Computed values

- Ag6Pt (space group I4/mmm): PET-OMat-S (machine-learned potential) shear modulus (Hill average) 27.88 GPa, Young's modulus (Hill average) 76.64 GPa, elastic constant C11 153.0 GPa, elastic constant C12 63.53 GPa, elastic constant C13 91.32 GPa, elastic constant C33 116.7 GPa
- SnPbSeTe (space group P4mm), -3% uniaxial deformation along [001]: optPBE-vdW calculated band gap 0.0 eV
- Ti2ZrHfAs2 (space group I4mm): vdW-DF-cx density of states within about 0.4 eV of the Fermi level 0.598 states/eV per atom
- MnCd6Te7 (space group R3m): MACE-MPA-0 (machine-learned potential) elastic constant C44 10.19 GPa, Poisson's ratio (Hill average) 0.345, longitudinal speed of sound in a polycrystal 3.118 km/s, transverse speed of sound in a polycrystal 1.518 km/s, elastic Debye temperature 153.4 K
- BiAc2Li4K2Sb3 (space group Cm): DFT (r2SCAN) volume 31 Å³/atom
- Al2MnTa (space group P4/mmm): PBEsol+DMFT largest lasting moment of a d shell in the paramagnet 2.156 μB, largest instantaneous moment of a d shell 2.678 μB
- Ti2RuBi3O9 (space group P-3m1): SevenNet-l3i5 (machine-learned potential) lowest optical phonon at the zone centre (negative if imaginary) -202.4 cm⁻¹
- SnLaSbO6 (space group P312): hybrid DFT (HSE06) lattice constant a 5.336 Å, lattice constant c 5.199 Å, density 6.157 g/cm³, mean distance to the nearest neighbour 2.051 Å